According to HSE06 ΔSCF on r2SCAN geometries, a Zn atom (neighbours O at 1.85, 1.93, 2.00 and 2.11 Å; nearest metal Ga at 2.74 Å; 2.32 Å from the defect) at interstitial H (charge +1; as a hydroxyl; nearest metals Zn at 2.3 Å, In at 2.5 Å, In at 2.6 Å, Ga at 2.8 Å and Zn at 3.0 Å) in amorphous InGaZnO$_{4}$ (remark: not checked against measurements; a learned potential made the glass; without the cell's charged background, about 0.2 eV higher per unit of positive charge) has a core-level Zn 2p binding-energy shift (relative to its element's mean in the defect-free film) of 0.13 eV.
According to LAK ΔSCF on r2SCAN geometries, a Zn atom (neighbours O at 2.00, 2.01 and 2.02 Å; H at 1.66 Å; nearest metal Ga at 3.06 Å; 1.66 Å from the defect) at an O vacancy holding one H (charge +1; as H on metal; the missing O was bonded to 3 In and 1 Zn; nearest metals Zn at 1.8 Å, In at 2.1 Å, In at 2.5 Å, In at 2.6 Å and Zn at 3.6 Å) in amorphous In-Ga-Zn oxide (In:Ga:Zn = 3:1:2) (remark: not checked against measurements; a learned potential made the glass; without the cell's charged background, about 0.2 eV higher per unit of positive charge) has a core-level Zn 2p binding-energy shift (relative to its element's mean in the defect-free film) of 0.17 eV.
According to LAK ΔSCF on r2SCAN geometries, a random atom in amorphous In-Ga-Zn oxide (In:Ga:Zn = 2:1:1) (defect-free) (remark: not checked against measurements; a learned potential made the glass) has a core-level Zn 2p binding-energy shift (relative to its element's mean in the defect-free film, mean over 14 sites) of -0.11 eV, a core-level Zn 2p binding-energy shift (relative to its element's mean in the defect-free film, lowest of 14 sites) of -0.50 eV, a core-level Zn 2p binding-energy shift (relative to its element's mean in the defect-free film, highest of 14 sites) of 0.45 eV and a scatter (1σ) of the core-level Zn 2p binding-energy shift (over 14 sites) of 0.28 eV.
At the r2SCAN ΔSCF level, a Zn atom (neighbours O at 1.94, 1.94, 2.03, 2.25 and 2.27 Å; nearest metal Zn at 2.94 Å; 2.42 Å from the defect) at interstitial H (charge +1; as a hydroxyl; nearest metals Zn at 2.4 Å, In at 2.5 Å, Zn at 2.6 Å, In at 2.6 Å and In at 2.7 Å) in a-In-Zn-O (cation ratio In:Zn = 1:1) (remark: not checked against measurements; a learned potential made the glass; without the cell's charged background, about 0.2 eV higher per unit of positive charge) shows a core-level Zn 2p binding-energy shift (relative to its element's mean in the defect-free film) of -0.15 eV.